Simulation summary

compound & space group & method & cell volume per atom [Å³ per atom] \\
\hline
Ag$_{4}$Al & I4/m & optPBE-vdW & 17.5 \\